Calculated properties

Within DFT-PBEsol, monoclinic cobalt hafnium zirconium silicide (Co4HfZrSi4) in C2/m, No. 12 (-1% uniaxial strain along [100]) is found to have a DOS within ~0.2 eV of EF of 0.537 states/eV per atom, an E(ε) − E(0) of 1.312 meV atom⁻¹ and a uniaxial stress (+ tensile, − compressive) of -2.877 GPa.

LaFeO3 in R-3c (started as R3c) was studied in PBE+rVV10L (remark: doubtful: it includes the strain energy of another functional's geometry), where its E − E(R-3c) equals -0.16 meV atom⁻¹.

cubic Lu4Se3S in Pm-3m, No. 221 was studied in DFT-PBE, where its theoretical energy gap equals 0.00 eV.

Within DFT (LDA), NaBaZrBiO6 in F-43m is found to have an atomic volume of 14.1 A^3/atom.

Hf2Si2PBr in P4mm was studied in revPBE (remark: doubtful), where its DOS within ~0.2 eV of EF equals 0.114 states/eV per atom.

tetragonal calcium manganese antimonide (CaMnSb2) in I4/mmm, No. 139 (at 8 GPa) was studied in PBE0, where its net magnetic moment μ equals 0.00 μ_B/atom.

hexagonal lithium manganese fluoride (LiMnF3) in P6322, No. 182 was studied in PBE+U, where its atomic volume equals 11.3 A^3/atom.

trigonal hafnium titanium carbide (Hf3Ti3C4) in P3m1, No. 156 was studied in MACE-MPA-0 (machine-learned potential), where its ΔHf equals -0.75 eV per atom.